The etch step (*O)2SiF(OH) + HF(g) → (*O)SiF2(OH) + *OH (HF breaking the Si-O back bond) on amorphous SiO$_2$ surface with 4.1 OH nm⁻² (initial bond lengths at one Si site: Si–F 1.59 Å, Si–O 1.59, 1.61, 1.63 Å, cell area 1.45 nm²) was studied in transition-state theory on ωB97M-V//r2SCAN+rVV10 (remark: r2SCAN+rVV10 missed its lab check on barriers; a higher saddle may lie on the way; one patch of a glass that a learned potential made; one site of one small amorphous model; the reference surface relaxed to a lower form; the surface is metastable, as it has a lower form), where its log10 r (r in s⁻¹ per free site) from the gas phase at 1 Torr, 250 °C equals -1.9, its log10 r (r in s⁻¹ per free site) from the gas phase at 1 Torr, 600 °C equals -0.1, its lg(k/s⁻¹) at 25 °C, reactant already adsorbed equals -6.6, its lg(k/s⁻¹) at 250 °C, reactant already adsorbed equals 1.5 and its lg(k/s⁻¹) at 600 °C, reactant already adsorbed equals 5.7.
The reaction SiF4(g) → SiF3* + F* (dissociative adsorption) at the two atoms of one dimer (bare Si and bare Si) on (001)-oriented Si with an otherwise Cl-saturated 2×1 surface reconstruction (A$_{cell}$ = 2.36 nm²) was studied in transition-state theory on HSE06-D3(BJ)//r2SCAN+rVV10 (remark: r2SCAN+rVV10 missed its lab check on barriers), where its log10 of the barrier-crossing rate in s⁻¹ per vacant site from the gas phase at 400 °C and 1 Torr equals 0.4, its log10 of the barrier-crossing rate in s⁻¹ per vacant site from the gas phase at 600 °C and 1 Torr equals 0.8, its log10 of the barrier-crossing rate in s⁻¹ per vacant site from the gas phase at 800 °C and 1 Torr equals 1.1, its log10 of the barrier-crossing rate in s⁻¹ per vacant site from the gas phase at 1000 °C and 1 Torr equals 1.3, its lg(k/s⁻¹) for passage over the barrier from the adsorbed state at 400 °C equals 7.8 and its lg(k/s⁻¹) for passage over the barrier from the adsorbed state at 600 °C equals 8.6.